DFT results

| Compound | System | Method | Remark | Optical permittivity along a | Optical permittivity along b | Optical permittivity along c |
|---|---|---|---|---|---|---|
| Hf-substituted perovskite SrTiO3 (1 Hf on Ti sites per 4 formula units) | coherently strained (110) film, biaxial ε_∥ = 0%, P1 symmetry, referred to pseudocubic axes with b ≥ a | DFT-PBEsol | the same calculation in PBEsol on the r2SCAN+rVV10 structure missed its lab check; for one orientation of the dopants | 5.52 | 5.53 | 5.48 |
| a (111) superlattice of perovskite SrTiO3 and CaTiO3 | 1 and 1 cation planes in turn, stress-free, space group Pmn21, pseudocubic axes a ≤ b ≤ c | DFT (LDA) | the same calculation in PBEsol on the r2SCAN+rVV10 structure missed its lab check | 6.32 | 6.30 | 6.30 |
| perovskite-type PbTiO3 | (001) layer biaxially strained by -1%, P4mm space group, pseudocubic a axis no longer than b | DFT (LDA) | the same calculation in PBEsol on the r2SCAN+rVV10 structure missed its lab check; functionals give different space groups | 7.73 | 7.73 | 7.25 |
| anatase TiO2 with 2 La for Ti and 1 W for Ti in 8 formula units | lowest arrangement found, stress-free, space group P1, the ideal anatase cell's axes a ≤ b | DFT (LDA) | the same calculation in PBEsol on the r2SCAN+rVV10 structure missed its lab check; the anatase cell is probably only metastable; the anatase cell is partly reconstructed | 5.38 | 5.67 | 5.01 |
| Zr-substituted perovskite CaTiO3 (5 Zr on Ti sites per 8 formula units) | one special quasirandom structure, stress-free, space group P1, pseudo-cubic axes ordered a ≤ b ≤ c | DFT-PBEsol | the same calculation in PBEsol on the r2SCAN+rVV10 structure missed its lab check | 5.12 | 4.98 | 5.02 |
| (In + P)-doped rutile TiO2 (8-f.u. cell, Ti sites substituted with 1 In and 1 P) | lowest in energy of the arrangements tried, relaxed to σ_ij = 0, Cm space group, indexed on the ideal rutile cell with a ≤ b | DFT (LDA) | the same calculation in PBEsol on the r2SCAN+rVV10 structure missed its lab check | 6.08 | 6.08 | 7.35 |
| rocksalt-structured MgO | I4/mmm phase in a (001) film epitaxially constrained to the TiN lattice, pseudocubic setting with a ≤ b | DFT (LDA) | the same calculation in PBEsol on the r2SCAN+rVV10 structure missed its lab check; functionals give different space groups | 3.11 | 3.11 | 3.10 |
| (La + Sb)-doped rutile TiO2 (8-f.u. cell, Ti sites substituted with 1 La and 1 Sb) | lowest-energy config. found, stress = 0, SG C2, ideal rutile axes, a ≤ b | r2SCAN+rVV10 | not checked against measurements; the rutile cell is partly reconstructed; functionals give different forms of the rutile cell; from finite fields, so perhaps 2-3% low | 5.01 | 5.01 | 5.61 |
| TiO2:Zr (rutile, 1 Zr_Ti in 8 f.u.) | Cm phase, epitaxially strained in the (110) plane to match MoO2, ideal rutile parent axes ordered a ≤ b | DFT (LDA) | the same calculation in PBEsol on the r2SCAN+rVV10 structure missed its lab check; for one orientation of the dopants | 6.28 | 6.28 | 7.81 |
| superlattice of alternating (001) layers of perovskite SrTiO3 and BaZrO3 | 2 and 2 cation planes in turn, stress-free, space group Pc, pseudocubic axes a ≤ b | PBEsol on r2SCAN+rVV10 geometries | this method missed its lab check | 5.05 | 5.05 | 5.31 |
| Zr-substituted anatase TiO2 (1 Zr on Ti sites per 8 formula units) | P-42m phase under 0% (001) epitaxial strain, crystallographic axes of ideal anatase chosen so that a ≤ b | DFT (LDA) | the same calculation in PBEsol on the r2SCAN+rVV10 structure missed its lab check | 6.58 | 6.58 | 5.95 |
| perovskite SrHfO3 | (001) film at -1% biaxial strain, space group P21/m, pseudocubic axes a ≤ b | r2SCAN+rVV10 | not checked against measurements; from finite fields, so perhaps 2-3% low | 4.07 | 4.04 | 4.09 |
| rock-salt MgO with 1 Be for Mg in 16 formula units | (001) film at -1% biaxial strain, space group Cm, pseudocubic axes a ≤ b | DFT-PBEsol | the same calculation in PBEsol on the r2SCAN+rVV10 structure missed its lab check | 3.18 | 3.18 | 3.21 |
| perovskite LaLuO3 | (001) film at +3% biaxial strain, space group P21/m, pseudocubic axes a ≤ b | DFT-PBEsol | the same calculation in PBEsol on the r2SCAN+rVV10 structure missed its lab check | 4.70 | 4.48 | 4.65 |
| perovskite CaTiO3 with 1 Ti vacancy and 2 O vacancies in 8 formula units | lowest arrangement found, stress-free, space group P1, pseudocubic axes a ≤ b ≤ c | DFT-PBEsol | the same calculation in PBEsol on the r2SCAN+rVV10 structure missed its lab check | 5.31 | 5.38 | 5.34 |
| SrTiO3 perovskite with 1 W on Ti sites and 1 strontium vacancy per 8 f.u. | lowest arrangement found, stress-free, space group R3, pseudocubic axes a ≤ b ≤ c | PBEsol on r2SCAN+rVV10 geometries | this method missed its lab check | 6.14 | 6.14 | 6.14 |
| perovskite SrTiO3 with 1 N for O and 1 F for O in 8 formula units | lowest arrangement found, stress-free, space group P1, pseudocubic axes a ≤ b ≤ c | PBEsol on r2SCAN+rVV10 geometries | this method missed its lab check; its symmetry isn't settled | 6.17 | 6.17 | 5.98 |
| Sn-substituted perovskite BaTiO3 (2 Sn on Ti sites per 8 formula units) | Cm (No. 8), single SQS cell at zero stress, a ≤ b ≤ c in the pseudocubic setting | PBEsol on r2SCAN+rVV10 geometries | this method missed its lab check | 5.52 | 5.52 | 5.32 |
| superlattice of alternating (001) layers of perovskite SrTiO3 and CaHfO3 | 1 and 1 cation planes in turn, stress-free, space group Pc, pseudocubic axes a ≤ b | DFT (LDA) | the same calculation in PBEsol on the r2SCAN+rVV10 structure missed its lab check | 5.12 | 5.12 | 5.14 |
| rutile polymorph of TiO2 | (111)-oriented film at 25% of the full misfit strain on RhO2, C2/m symmetry, axes of the ideal rutile cell, a ≤ b | r2SCAN+rVV10 | not checked against measurements; its symmetry isn't settled; from finite fields, so perhaps 2-3% low | 6.36 | 6.36 | 7.61 |
| rutile-type TiO2 with 1 substitutional Al on the Ti sublattice and 1 interstitial H per 8-formula-unit cell | lowest-energy config. found, fully strained (101) epi film on IrO2, SG P1, ideal rutile a, b, c axes | DFT (LDA) | the same calculation in PBEsol on the r2SCAN+rVV10 structure missed its lab check; for one orientation of the dopants | 6.78 | 6.48 | 7.62 |
| rutile TiO2 with 2 Ba_Ti and 2 V_O per 8-f.u. cell | lowest arrangement found, stress-free, space group Ima2, the ideal rutile cell's axes a ≤ b | DFT-PBEsol | the same calculation in PBEsol on the r2SCAN+rVV10 structure missed its lab check; the rutile cell is probably only metastable; the rutile cell is partly reconstructed; functionals give different space groups | 4.55 | 4.55 | 5.03 |
| anatase TiO2 with 1 Al for Ti and 1 Ta for Ti in 16 formula units | lowest arrangement found, stress-free, space group Pmm2, the ideal anatase cell's axes a ≤ b | DFT (LDA) | the same calculation in PBEsol on the r2SCAN+rVV10 structure missed its lab check | 6.52 | 6.52 | 5.96 |
| perovskite SrGeO3 | stress-free, space group I4/mcm, pseudocubic axes a ≤ b ≤ c | DFT (LDA) | the same calculation in PBEsol on the r2SCAN+rVV10 structure missed its lab check; its symmetry isn't settled; the gap is narrow, which makes responses unsure | 4.72 | 4.72 | 4.69 |